First-principles data

Calculations on Na2PbNiO4 (C2/c) (temperature: 300) with Boltzmann equation in r2SCAN+U yield a mean width of the phonons, as a share of their frequency, in r2SCAN+U at 300 K of 2.3 % and a share of the lattice thermal conductivity that is tunnelling between modes at 300 K by the Boltzmann equation in r2SCAN+U of 14.31 %.